DFT results

- InGaZnO₄ quenched into the amorphous state at 3 K ps⁻¹, O atom (bonded to 1 In, 2 Ga and 1 Zn; 2.95 Å from the defect) at an O vacancy (charge +2; the missing O was bonded to 3 Ga; nearest metals Ga at 1.7 Å, Ga at 2.1 Å, Ga at 2.7 Å, Ga at 2.7 Å and In at 3.3 Å): DFT-r2SCAN (remark: such values missed their lab check; a learned potential made the glass; includes a lasting rearrangement of the glass) ¹⁷O NMR quadrupolar coupling parameter C_Q -2.52 MHz, η (EFG) 0.81